Simulation summary

r²SCAN+D3(BJ) predicts that the Ta2NbW3 (010) surface (space group Cmmm) (20.4 Å film) has a mean density of states in a window of roughly ±0.2 eV centred on EF of 0.773 states/eV per atom.
r²SCAN+D3(BJ) gives a two-dimensional structure of Lu2PbCl2 (space group R-3m) (2 layers) (remark: doubtful: the gap is so narrow that the bands may be crossed or inverted) a computed band gap of 0.0 eV.